[HISS] Cd4HgS4Se [Imm2], (010) surface, 8.3 Å film: ionization potential (IP) = 6.4 eV
[PBEsol] InSiTe3, sheet: ionization potential (IP) = 5.2 eV